GGA-PBEsol gives cubic perovskite cesium trifluorozincate a static permittivity of 10.

GGA-PBEsol predicts that beta-lithium orthophosphate has a static permittivity of 6.

GGA-PBEsol gives tetragonal Sr2ZrTiO6 in I4/m a static permittivity of 74.

GGA-PBE predicts that monoclinic LiPSe2 in Cc (remark: doubtful) has a static permittivity of 14.

GGA-PBEsol gives cubic MgZn3Se4 in P-43m a static permittivity of 9.

GGA-PBEsol predicts that rhombohedral cadmium metastannate (remark: doubtful) has a static permittivity of 12.

GGA-PBEsol gives monoclinic AlInN2 in Cm a static permittivity of 11.

PBE+D3(BJ) predicts that tetragonal LiO4I in I41/a has a static permittivity of 12.

GGA-PBEsol gives tetragonal Ag2AlF5 in P4/mmm a static permittivity of 15.

GGA-PBEsol predicts that cubic Sr2OsH6 in Fm-3m has a static permittivity of 10.

GGA-PBEsol gives Mg3TeSe2 in Cmc21 a static permittivity of 8.

GGA-PBEsol predicts that rhombohedral KCu3O2 in R-3m (remark: doubtful) has a static permittivity of 7.

r²SCAN gives zircon-type thorium orthogermanate a static permittivity of 14.

GGA-PBEsol predicts that orthorhombic Hf3TiO8 in Immm has a static permittivity of 50.

r²SCAN gives orthorhombic BaTe2O6 in Cmcm a static permittivity of 27. In the lab, BaTe2O6 (Cmcm) shows a static permittivity of 21 (ceramic, at microwave frequency).

PBE+D3(BJ) predicts that monoclinic WMoTe4 in Cm (remark: doubtful) has a static permittivity of 19.